{"compound": "(11-20)-oriented GaIn4Sb5 surface", "space_group": "R3m, #160", "system": "thickness t = 7.0 Å", "method": "PBE+D3(BJ)", "remark": "doubtful: it includes the strain energy of another functional's geometry", "surface energy per unit area [J m-2]": 0.5}